formula, space group, system, method, remark, highest Γ-point phonon frequency [cm^-1]
intermetallic Sr₂Pd₂Ag, Immm, +0.75% shear strain between [010] and [100], MACE-MPA-0 (machine-learned potential), without LO-TO splitting, 146
intermetallic Ni₃AgAu₂In₆, R-3, +1.5% biaxial strain in the (0001) plane, PET-MAD-S 1.6 (machine-learned potential), without LO-TO splitting, 221